First-principles data

[r²SCAN] hcp copper, +3% biaxial strain in the (0001) plane: frequency of the lowest Γ-point optical mode (negative values denote imaginary frequencies) = 129.8 1/cm
[MACE-MPA-0 (machine-learned potential)] YTi2Ru3 [P4/mmm]: frequency of the lowest Γ-point optical mode (negative values denote imaginary frequencies) = 83.88 1/cm
[PBEsol] CsAgGeF6 [P312]: frequency of the lowest Γ-point optical mode (negative values denote imaginary frequencies) = 23.31 1/cm, average ε∞ = 2.099, mean long-wavelength refractive index = 1.449
[SevenNet-0 (machine-learned potential)] BaLaFeSbO6 [Cm]: frequency of the lowest Γ-point optical mode (negative values denote imaginary frequencies) = -74.69 1/cm
[r²SCAN] Ni3Pd3Ga2 [Pmmm]: frequency of the lowest Γ-point optical mode (negative values denote imaginary frequencies) = 89.25 1/cm
[SG4] Li5HF4 [R-3m]: frequency of the lowest Γ-point optical mode (negative values denote imaginary frequencies) = 110.1 1/cm, average ε∞ = 2.377, mean long-wavelength refractive index = 1.542, refractive index difference ne − no = -0.052
[r²SCAN] cesium uranyl chloride (Cs2UO2Cl4) [C2/m], +1.5% biaxial strain in the (010) plane: frequency of the lowest Γ-point optical mode (negative values denote imaginary frequencies) = 33.00 1/cm, average ε∞ = 2.729, mean long-wavelength refractive index = 1.652 [expt.: unstrained Cs2UO2Cl4 (C2/m): refractive index 1.674 (at 589 nm, middle principal value)]
[PET-MAD-S 1.6 (machine-learned potential)] CsCdBiBr6 [P-31c]: frequency of the lowest Γ-point optical mode (negative values denote imaginary frequencies) = 14.85 1/cm
[PET-OMat-S (machine-learned potential)] MoPt5 [P4/mmm]: frequency of the lowest Γ-point optical mode (negative values denote imaginary frequencies) = 49.59 1/cm
[PET-OMat-S (machine-learned potential)] Fe2VCSn [P4/mmm] (remark: not the ground state): frequency of the lowest Γ-point optical mode (negative values denote imaginary frequencies) = 86.99 1/cm
[PBEsol] AgC5N6H3 [P2_1/c], +1.2% uniaxial strain along [001] (remark: doubtful: the cell isn't fully relaxed): frequency of the lowest Γ-point optical mode (negative values denote imaginary frequencies) = 22.18 1/cm, average ε∞ = 3.954, mean long-wavelength refractive index = 1.989
[PET-OMat-S (machine-learned potential)] HfMn2Zn3 [P4/mmm] (remark: not the ground state): frequency of the lowest Γ-point optical mode (negative values denote imaginary frequencies) = 94.22 1/cm
[PET-OMat-S (machine-learned potential)] Mn3Co5Pt2 [P3m1]: frequency of the lowest Γ-point optical mode (negative values denote imaginary frequencies) = 43.65 1/cm
[MACE-MPA-0 (machine-learned potential)] MoTlO4 [Cmmm]: frequency of the lowest Γ-point optical mode (negative values denote imaginary frequencies) = 68.55 1/cm
[PET-MAD-S 1.6 (machine-learned potential)] Hf3Ir2PdGaAl2 [Amm2]: frequency of the lowest Γ-point optical mode (negative values denote imaginary frequencies) = 104.0 1/cm
[PBEsol] potassium uranate (K2UO4) [I4/mmm], +3% biaxial strain in the (100) plane: frequency of the lowest Γ-point optical mode (negative values denote imaginary frequencies) = 79.89 1/cm, average ε∞ = 3.760, mean long-wavelength refractive index = 1.939
[HSE06] AgAuNiSb [P3m1]: frequency of the lowest Γ-point optical mode (negative values denote imaginary frequencies) = 14.62 1/cm
[PET-MAD-S 1.6 (machine-learned potential)] B4NP2Sb [Pmm2]: frequency of the lowest Γ-point optical mode (negative values denote imaginary frequencies) = -247.2 1/cm
[rigid-ion Morse (force field)] magnesium titanate (MgTiO3) [I4/m]: frequency of the lowest Γ-point optical mode (negative values denote imaginary frequencies) = 60.44 1/cm
[HSE12s] Sc2ZrIn [P4/mmm]: frequency of the lowest Γ-point optical mode (negative values denote imaginary frequencies) = 112.4 1/cm
[SevenNet-0 (machine-learned potential)] delafossite CuMnO2 [R-3m]: frequency of the lowest Γ-point optical mode (negative values denote imaginary frequencies) = -139.3 1/cm
[PBEsol] Mg4PtCu3 [P4/mmm]: frequency of the lowest Γ-point optical mode (negative values denote imaginary frequencies) = 34.72 1/cm
[rVV10] C2H3P [Cmc2_1], at 4.5 GPa: frequency of the lowest Γ-point optical mode (negative values denote imaginary frequencies) = 112.9 1/cm
[SevenNet-l3i5 (machine-learned potential)] Ir3Au5 [P4/mmm]: frequency of the lowest Γ-point optical mode (negative values denote imaginary frequencies) = 21.84 1/cm
[Stillinger-Weber (force field)] Cd5Hg3Se6Te2 [R3m]: frequency of the lowest Γ-point optical mode (negative values denote imaginary frequencies) = 19.41 1/cm
[PBEsol] Li3ScAs2 [P-3m1]: frequency of the lowest Γ-point optical mode (negative values denote imaginary frequencies) = 133.6 1/cm
[PET-OMat-S (machine-learned potential)] CuCoCl3I [P1]: frequency of the lowest Γ-point optical mode (negative values denote imaginary frequencies) = 38.90 1/cm
[MACE-MPA-0 (machine-learned potential)] MnNiSi4 [P4/mmm]: frequency of the lowest Γ-point optical mode (negative values denote imaginary frequencies) = 87.73 1/cm
[AM05] PbSrBiSbO6 [F-43m]: frequency of the lowest Γ-point optical mode (negative values denote imaginary frequencies) = -198.4 1/cm
[PBEsol] ScTa5 [C2/m]: frequency of the lowest Γ-point optical mode (negative values denote imaginary frequencies) = 61.10 1/cm
[PBEsol] CoPd2 [Cmcm]: frequency of the lowest Γ-point optical mode (negative values denote imaginary frequencies) = 132.8 1/cm
[LDA] MnRuRhGe [F-43m]: frequency of the lowest Γ-point optical mode (negative values denote imaginary frequencies) = 192.6 1/cm